DFT results

Task: estimate the LDA result for anatase TiO2 co-doped with 1 Ba on Ti and 2 F on O sites per 8 formula units (lowest-energy arrangement identified, zero stress, space group P-42m, ideal anatase setting with a ≤ b, monodomain, clamped (constant-strain) response at 0 K) (remark: the same calculation in r2SCAN+rVV10 missed its lab check).
Answer: average static permittivity ⟨ε_s⟩ 35.1, ε_s along a 41.2, static dielectric constant along b 41.2 and zero-frequency relative permittivity for E ∥ c 22.9

Q: What does RPBE//r²SCAN+rVV10 give for the reaction Ga(CH3)3(g) + H* → Ga(CH3)2* + CH4(g) (exchange with a surface group; the molecule's C atom bonds to the surface group's H atom, and the rest of the molecule stays on the surface) at a surface P atom on InP(001)-2×2:H (one H per dimer, 1.39 nm² cell) (remark: not checked against measurements)?
A: The pre-reaction adsorption energy, negative when bound is 0.01 eV, the net reaction energy including product desorption, from separated reactants to separated products is -0.61 eV, the E(adsorbed products) − E(separated reactants), before desorption is -0.50 eV and the E_des (product) is -0.10 eV.